DFT results

## TlP3O9 (Cc)
r2SCAN results
average QTAIM atomic volume of Tl: 15.2 Å^3
average QTAIM atomic volume of P: 2.9 Å^3
average QTAIM atomic volume of O: 16.7 Å^3

## MgGa2Se4 (P-42m, no. 111)
r2SCAN+rVV10 results
rate of change of the band gap with pressure: 69.3 meV/GPa
calculated derivative of the band gap with respect to ln V: -3.08 eV
calculated hydrostatic deformation potential of the lowest direct gap (dE/d ln V): -3.04 eV
bulk modulus: 44.5 GPa